{"formula": "NaLi2AcP2", "sg": "P-3m1", "xc": "PBEsol", "calculated E_g (direct) [eV]": 1.110}
{"formula": "Rb2Li2TeSe", "sg": "Imma", "case": "-1% uniaxial strain along [001]", "xc": "HSE06", "calculated E_g (direct) [eV]": 3.143, "strain energy per atom [meV atom⁻¹]": 0.211, "σ_uniaxial (tensile > 0) [GPa]": -0.231}